DFT results

crystal	space group	system	functional	remark	result
TiAu$_{3}$	Fmmm, No. 69	-	EAM (force field)	doubtful: it relaxed to a cell whose proportions differ from the given one's by over 8%	volume 17.5 Å3/atom
LaZnAl	Imm2, No. 44	ε$_{biax}$ = +2% in the (001) plane	r2SCAN	-	electronic density of states near the Fermi level (within about 0.2 eV) 0.375 states/eV per atom; ΔE vs. the undeformed cell 6.375 meV/atom; mean biaxial stress (tension positive) 2.230 GPa
ordered Cd$_{0.8}$Zn$_{0.2}$Se$_{0.2}$Te$_{0.8}$	R3m, No. 160	-	HSE06	-	a-axis length 4.520 angstrom; unit-cell parameter c 55.53 angstrom; ρ$_{calc}$ 5.601 g/cc; nearest-neighbor distance averaged over all atoms 2.733 angstrom
TeO3	R-3c	+1.6% biaxial strain in the (10-10) plane, other dimensions held	PBEsol	without LO-TO splitting	highest phonon wavenumber at q = 0 (without LO–TO splitting) 766 cm-1
Ag$_{3}$Tl$_{2}$BiO$_{6}$	C2/m, No. 12	biaxially strained by +1.6% in the (100) plane, cell otherwise fixed	r2SCAN	-	lowest zone-centre optic mode frequency (negative when imaginary) 19.79 cm-1
MgSnN$_{2}$	I$\bar{4}$2d, No. 122	-	PBEsol	-	lowest zone-centre optic mode frequency (negative when imaginary) 161.9 cm-1
ordered Ba$_{0.5}$Ca$_{0.5}$ZnSi	P$\bar{3}$m1, No. 164	lattice fixed to that of BaCaZn$_{2}$Ge$_{2}$	HSEsol	without LO-TO splitting	highest phonon wavenumber at q = 0 (without LO–TO splitting) 286 cm-1
LaInF$_{4}$	C2/c, No. 15	-	r2SCAN	doubtful	harmonic mean of the directional hole effective masses 1.363 m_e